DFT results

Task: estimate the r²SCAN+rVV10 result for monoclinic (P21/c) Hf0.5Zr0.5O2 with Gd on 6.25% of the cation sites and compensating vacancies on 1.56% of the O sites (clamped to the polar phase's (111) plane at +2% biaxial strain, in its own lowest orientation, one quasi-random Hf15Zr15Gd2O63 cell).
Answer: mean Bader net atomic charge on gadolinium 2.20 e, mean Bader net atomic charge on hafnium 2.71 e, mean Bader net atomic charge on zirconium 2.67 e and mean Bader net atomic charge on oxygen -1.35 e